Calculated properties

formula	space group	functional	result
C11H12N4O3S	P-1	r²SCAN	r²SCAN bandgap excluding SOC 2.74 eV
Ti2Rh5Au	Pbam, No. 55	r²SCAN	N_3d(EF) of Ti in states/(eV·Ti atom) 0.42; N_4d(EF) of Rh in states/(eV·Rh atom) 0.68; N_5d(EF) of Au in states/(eV·Au atom) 0.20
LaAgO3	Pbcm, No. 57	r2SCAN with spin–orbit coupling	spin-orbit-induced spin splitting in the valence band 0.00 meV; valence-band spin-splitting strength αv 0.00 eV Å; conduction band spin-splitting energy 0.00 meV; linear spin-splitting coefficient of the conduction band 0.00 eV Å
CaCu2O4	I41/a, No. 88	r2SCAN with spin–orbit coupling	spin-orbit-induced spin splitting in the valence band 0.00 meV; valence-band spin-splitting strength αv 0.00 eV Å; conduction band spin-splitting energy 0.00 meV; linear spin-splitting coefficient of the conduction band 0.00 eV Å
FeUCl6	C2/m, No. 12	r2SCAN+U+rVV10 shifted to the HSE06 gap	photon energy at which the direct absorption coefficient reaches 1 μm⁻¹ 3.14 eV; computed onset energy in excess of the band gap Eg 0.01 eV; photon energy at which the direct absorption coefficient reaches 10 μm⁻¹ 4.51 eV; optical absorption coefficient for vertical transitions at a wavelength of 589 nm 0.00 per μm; ideal solar cell efficiency η (thickness L = 0.5 μm, direct absorption) 1.2 %
Ba2Pd4In5	Fmmm, No. 69	r²SCAN	number of electrons in occupied 5p states per In atom 2.2; EF-referenced center of mass of the occupied In 5p partial DOS -2.70 eV
Rh2Pt6Cu	C2/m, No. 12	r²SCAN	ωp 4.59 eV; Fermi velocity vF (rms) 3.21 ×10⁵ m/s; ρλ 8.81 ×10⁻¹⁶ Ω m²; lowest free-carrier plasma energy 4.00 eV; plasma frequency along the direction where it is highest 5.09 eV; ρλ along the most favorable axis 7.69 ×10⁻¹⁶ Ω m²
Ni2Rh	P21/m, No. 11	r²SCAN	worst-axis ρ0λ 8.69 ×10⁻¹⁶ Ω m²; spin polarization of the current 6 %
C11H12Cl2N2S2	Fdd2, No. 43	r2SCAN+rVV10	electron effective mass mn* (density of states) 9.7 m_0; conduction band effective density of states Nc at 300 K 7.6e+20 per cm³; energy difference between the first and second conduction bands 0.00 eV; effective mass of holes 7.3 m_0; density of states effective mass of holes 7.7 m_0; NV (300 K) 5.3e+20 per cm³
Ca3GaN3	P63/m, No. 176	r²SCAN	electric field gradient Vzz at Ca 4.56 ×10²¹ V/m²; EFG asymmetry parameter η at the Ca site 0.08; unsigned quadrupole coupling constant (QCC) of Ca 4.50 MHz; highest pure quadrupole resonance frequency of calcium 0.964 MHz; electric field gradient Vzz at Ga 20.1 ×10²¹ V/m²; EFG asymmetry parameter η at the Ga site 0.00
SnSbTe4	C2/m, No. 12	r2SCAN+rVV10	reflectance at 450 nm 64 %; reflectance at 550 nm 63 %; reflectance at 633 nm 63 %; reflectance at 650 nm 63 %
La2Cu5Al5	Pmmm, No. 47	r²SCAN	real part of the dielectric constant at a wavelength of 633 nm -1.8; ε″(633 nm) 24